DFT results

crystal & method & remark & r(Cr–C) for the bond formed in the first product [Å] & Mayer bond order between the newly bonded Cr and C atoms in the first product & Hirshfeld charge q(Cr) in the first product [e] \\
\hline
the gas-phase ligand exchange CrO2Cl2 + Al(CH3)3 → CrO2(CH3)Cl + Al(CH3)2Cl & ωB97X-D3(BJ) & a species has a lower, rearranged form & 1.97 & 1.06 & 0.70 \\